DFT results

crystal; case; functional; remark; result
amorphous InGaZnO4; "In atom (neighbours O at 2.13, 2.13, 2.21, 2.21 and 2.26 Å; nearest metal Zn at 3.11 Å; 4.39 Å from the defect) at an O vacancy holding two H (charge +1; as H2; the missing O was bonded to 2 In and 1 Ga; nearest metals In at 2.1 Å, Ga at 2.3 Å, In at 3.0 Å, Ga at 3.7 Å and Ga at 3.8 Å)"; HSE06 on r2SCAN geometries; "a learned potential made the glass; it may ionize in a larger cell; this form is never the stable one in HSE06"; "s-projected atomic spin population (PAW sphere) 0.002 electrons; p component of the local spin magnetization in the PAW sphere 0.000 electrons; d-projected spin population within the atomic PAW sphere 0.000 electrons"
Si(100)-p(2×2) + 5.1 H/nm², adsorbed on the bare buckled-dimer surface; removal of one surface atom as SiH4(g), surface area of 1.18 nm² per cell; RPBE//r2SCAN+rVV10; "not checked against measurements; an upper bound"; removal energy at the easiest site found, with any ligands taken from the surface 4.77 eV
uncovered (0001) face of ruthenium; "surface Ru atom (bonded to 9 Ru, and to C of the adsorbate; 0.1 Å above the adsorbate-free surface's top heavy atom) beside reacted CoCp(CO)2 (split into C6H5CoO (on Ru) and CO (on Ru)), adsorption density 0.99 nm⁻²"; r2SCAN+rVV10; other products may be lower; "Ru-Ru bond length (min) 2.70 angstrom; maximum bond distance r_max(Ru–Ru) 2.72 angstrom; substrate–adsorbate bond distance d(Ru–C) 1.86 angstrom"
Ga2O3 with an amorphous structure; O atom (neighbours Ga at 1.83 Å (which has 4 O), Ga at 1.91 Å (5 O), Ga at 1.93 Å (6 O)), quenched structure 2, no defects, broadening of 1 eV, energy axis shifted so the ZnO peak matches experiment; r2SCAN with a full core hole; "such values missed their lab check; a learned potential made the glass"; "leading-edge position of the O K-edge XAS at σ_abs = 0.25 Mb 533.06 eV; O K-edge XAS centroid (528–548 eV) 538.86 eV; O K-edge XAS peak position (1st of 3 peaks) 534.8 eV; O K-edge absorption peak energy (2nd of 3 peaks) 538.8 eV; energy of the 3rd of 3 peaks in the O K-edge XAS spectrum 541.8 eV"
AlMe2(OiPr) adsorbed on AlN(0001), with NH2 on three in four of the top Al atoms and NH3 on the rest; molecularly adsorbed at 1.00 per nm²; ωB97M-V//r2SCAN+rVV10; "not checked against measurements; the slab has an unscreened polarization field; counts from the monomer, though the vapour can be largely dimers"; adsorption energy, defined as E(adsorbate/surface) − E(surface) − E(free adsorbate) -1.53 eV
In-Ga-Zn oxide (amorphous, 2:1:2 metal atomic ratio); O atom (neighbours Ga at 1.88 Å (which has 4 O), Ga at 1.89 Å (4 O), Zn at 1.99 Å (4 O)), quenched structure 1, no defects, broadening of 1 eV, energy axis shifted so the ZnO peak matches experiment; r2SCAN with half a core hole; "such values missed their lab check; a learned potential made the glass"; "leading-edge position of the O K-edge XAS at σ_abs = 0.25 Mb 532.84 eV; O K-edge XAS centroid (528–548 eV) 538.86 eV; O K-edge XAS peak position (1st of 3 peaks) 537.0 eV; O K-edge absorption peak energy (2nd of 3 peaks) 538.6 eV; energy of the 3rd of 3 peaks in the O K-edge XAS spectrum 543.5 eV"
OF⁺ formation from gas-phase HOF (e⁻ + HOF → OF⁺ + H + 2e⁻); -; PBE0-D3(BJ)//ωB97X-D3(BJ); not checked against measurements; thermochemical onset at 0 K 16.60 eV
the gas-phase dissociative ionization e⁻ + ScCl3(C2H4) → ScCl3 + C2H4⁺ + 2 e⁻; -; CCSD(T)//ωB97X-D3(BJ); not checked against measurements; thermochemical onset at 0 K 11.35 eV